First-principles data

When Cl₂Cs₂F₃Pd (P4/mmm) is calculated with DFT-HSE06, the theoretical energy band gap is 1.45 eV.